Computed values

[MACE-MPA-0 (machine-learned potential)] MgCo2AsP in I4mm, no. 107: formation enthalpy = -0.42 eV per atom
[LDA] Cs2CaCd2Te4 in C2/m, no. 12 (remark: doubtful: it includes the strain energy of another functional's geometry): formation enthalpy = -0.96 eV per atom